With HSE06, we obtain for an O vacancy holding one H in amorphous In-Zn oxide (In:Zn = 5:1) (mean over 3 sites with 3 In + 1 Zn around the site) (remark: a learned potential made the glass; not checked against measurements) a reaction energy per H atom for vacancy filling by H2 gas (negative if favourable), vacancy charge +2 empty and +1 filled, EF at the conduction band minimum of 0.00 eV and a reaction energy per H atom for vacancy filling by H2 gas (negative if favourable), vacancy charge 0 empty and +1 filled, EF at the conduction band minimum of -0.85 eV.